DFT results

| Formula | System | Functional | Remark | Parent-crystal ΔE vs. bulk monoclinic (P21/c) [meV per cation] |
|---|---|---|---|---|
| freestanding ZrO2 membrane with (011) faces and 5 cation layers, derived from the polar oIII polymorph (Pca2_1) | polar c axis, bare surfaces | r²SCAN on r²SCAN+rVV10 geometries | not checked against measurements | 50.0 |
| freestanding HfO2 membrane with (112) faces and 8 cation layers, derived from the tetragonal P42/nmc polymorph | 1 O removed from each face of the 36 Å² slab cell with 2 F added for each one, indexed using cell edges of 3.6, 3.6 and 5.2 Å | one-shot HSE06 on r²SCAN+rVV10 orbitals and geometries | not checked against measurements | 155.5 |
| a free-standing (001) film of 6 cation layers cut from tetragonal (P42/nmc) Hf0.5Zr0.5O2 | indexed on a 3.6 × 3.6 × 5.2 Å cell, Hf and Zr in alternate planes, 2×1 cell, bare | r²SCAN+rVV10 | not checked against measurements | 94.5 |